Simulation summary

BaAl2AgSi [#107]; DFT-HSE06; calculated VBM–CBM gap: 0.00 eV
Zr2Ni2GaSb [#122]; RS-DDH; calculated VBM–CBM gap: 0.67 eV
ordered Si0.5Ge0.5 [#186]; DFT-r2SCAN; calculated VBM–CBM gap: 0.73 eV; vs measured: Si0.5Ge0.5 (alloy, amorphous): optical gap 1.43 eV (film, hydrogenated a-Si,Ge:H, about 50 at.% Ge, magnetron sputtered, Tauc plot)
La3AlO [#123]; DFT-HSE06; calculated VBM–CBM gap: 0.00 eV
MgZnHfO4 [#8]; DFT-HSE06; calculated VBM–CBM gap: 4.90 eV
ordered Sn0.25Si0.125Ge0.625 [#8], +1% biaxial strain in the (001) plane; revM06; calculated VBM–CBM gap: 1.53 eV
TlInCd2F4Cl2 [#107]; mTASK; calculated VBM–CBM gap: 3.08 eV
MoSiC2 [#156]; DFT-HSE06; calculated VBM–CBM gap: 0.00 eV